DFT results

Crystal; Symmetry; Theory; Remark; Net magnetic moment [μB/atom]
Cs₂Cd₂Te₂S; C2/m, No. 12; r2SCAN+rVV10; -; 0.00
AgTiO2F; Ima2; r2SCAN meta-GGA; -; 0.00
ordered In₀.₂₅Ga₀.₇₅Te; I422, No. 97; DFT (PBEsol); -; 0.00
NbMoBC; Cmcm, No. 63; r2SCAN meta-GGA; -; 0.00
Fe₃Zn₂B; P4₁32, No. 213; r2SCAN meta-GGA; the magnetic order is undecided; 1.16
CuZn₆AlTe₂S₆; Cm, No. 8; r2SCAN meta-GGA; -; 0.00
Ti₃CuC₂ MAX phase; -; r2SCAN meta-GGA; the magnetic order is undecided; 0.10
Nb₂PdS₄; R3̄m, No. 166; r2SCAN+rVV10; -; 0.00